formula & system & functional & remark & log10 of the backward rate constant in s⁻¹ (300 °C, per site at unit coverages) \\
\hline
*OH → *H + *O on Ir(211), O precoverage 9.1 atoms/nm² & 1.09 nm² cell & harmonic transition-state theory on RPBE//rev-vdW-DF2 & the layer rearranges into a lower form than its reference; the layer rearranges into a higher form than its reference, and a lower one may exist; the layer has a lower arrangement that the search missed; the search may have missed a lower arrangement of the layer & 8.4 \\
the reaction Ru(C6H6)(chd)* → Ru(cyclo[CCHCHCHCHCH])(chd)* + H* on Ru(0001) & chd: 1,3-cyclohexadiene & harmonic transition-state theory on r²SCAN+rVV10//rev-vdW-DF2 & the same calculation in rev-vdW-DF2 missed its lab check on barriers; an adsorbate's ring lies on the surface, and has nearly left its metal & -15.8 \\